First-principles data

At the PBEsol ΔSCF on r²SCAN+rVV10 geometries level, a surface Hf atom (bonded to 6 O, and to O of the adsorbate; 1.9 Å below the adsorbate-free surface's top heavy atom) beside reacted SOCl2 (split into ClOS (on Hf and O) and Cl (on Hf)) on OH-terminated m-HfO2(-111) (terminal OH: 2.3 nm⁻², bridging OH: 2.3 nm⁻²) (coverage 0.76 per nm²) (remark: its lab check passed, but had no case like this; other products may be lower; less sure for a transition metal in a compound) shows a Hf 4f7/2 relative binding energy (substrate line set to zero) of 0.15 eV.